HSE06 + Boltzmann transport with a constant mean free path run on IrGe4 in P3121, r2SCAN structure (remark: the same calculation in r2SCAN missed its lab check; so anisotropic that a polycrystal's value can lie far from the mean) finished: apparent carrier concentration from the magnitude of the mean Hall coefficient at 295 K = 0.313 ×10²² cm⁻³
r²SCAN + Boltzmann transport with a constant mean free path run on ZnNi2La2 in Immm, r2SCAN structure, axes a < b < c (remark: this method missed its lab check; the bands' parts of the mean Hall coefficient nearly cancel, so unequal scattering could change even its sign) finished: apparent carrier concentration from the magnitude of the mean Hall coefficient at 295 K = 11.1 ×10²² cm⁻³, Hall mobility μH at 295 K per nanometer of mean free path = 0.355 cm2/V·s